First-principles data

1. ZrSnC2 (P-4m2): WC (remark: doubtful: it includes the strain energy of another functional's geometry) energy of mixing from ZrC and SnC in the F-43m structure 105.0 meV/atom
2. ZrSn3C4 (P-43m): WC (remark: doubtful: it includes the strain energy of another functional's geometry) energy of mixing from ZrC and SnC in the F-43m structure 72.9 meV/atom